Calculated properties

LiNbO3-type ZnSnO3 in R3c by LDA => mean atomic volume 11.0 Å^3/atom
CeSeCl in P4/nmm by PBEsol => a 4.254 Å, unit cell dimension c 7.697 Å, mass density 6.068 g/cc, ⟨d_NN⟩ 2.929 Å, Se–neighbour distance averaged over the 13 closest atoms 3.395 Å